{"formula": "tetragonal CaScTiPt₂(100) surface", "sg": "I-4m2, #119", "case": "8.7 Å film", "xc": "HISS", "remark": "doubtful: it includes the strain energy of another functional's geometry", "surface energy per unit area [J m⁻²]": 1.4}
{"formula": "orthorhombic AgCu₂Al₄", "sg": "Fmm2, #42", "xc": "DFT-HSE06", "calculated band-gap energy [eV]": 0.0}
{"formula": "monoclinic Rh₂In₅(100) surface", "sg": "C2/m, #12", "case": "13.2 Å film", "xc": "DFT-HSE06", "D(E) averaged from about 0.2 eV below to about 0.2 eV above E_F [states/eV per atom]": 0.363}
{"formula": "orthorhombic BaPt₂P", "sg": "Fddd, #70", "xc": "r2SCAN+D3(BJ)", "D(E) averaged from about 0.4 eV below to about 0.4 eV above E_F [states/eV per atom]": 0.331}